Ru(0001), with a quarter layer of O in hcp hollows (2×2), O atom (bonded to C, and to Ru of the surface) of intact adsorbed acetic acid, coverage 0.99 per nm²
functional: RPBE ΔSCF on r2SCAN+rVV10 geometries
O 1s binding energy (referenced to the Fermi level, calibrated to one measured line): 532.03 eV

a-Si3N4 with 4.3 NH2/nm² and 4.3 NH/nm², SnCl4 adsorbed, 1.16 nm² cell
functional: rev-vdW-DF2//r2SCAN+rVV10
remark: not checked against measurements; one patch of a glass that a learned potential made; the slab has a lower form
molecular adsorption energy (negative if bound): -1.39 eV